Computed values

According to DFT (r2SCAN), Cm2Mn2Ga [Immm, No. 71] has a ρ_calc of 10.21 g/cc, an E_hull (compound itself excluded from the hull) of 73 meV atom⁻¹, an E_coh of 3.57 eV per atom and a DOS at EF of 0.79 per eV per atom. At the DFT-PBEsol level, Pb3B4O6F6 [P1, No. 1] shows a volume of 12.2 A^3/atom. According to the learned potential PET-OMATPES, at its own relaxed structure and not DFT's, LuNiPb2 [Cmcm, No. 63] has a MLIP-relaxed volume of 22.52 A^3/atom, a MLFF-predicted E_form after MLFF relaxation of -0.215 eV per atom and a MLIP energy above competing phases (MLIP-relaxed structures) of 128 meV atom⁻¹. At the DFT-PBE level, ZnMnS2 [I-42d, No. 122] shows a volume of 20.5 A^3/atom.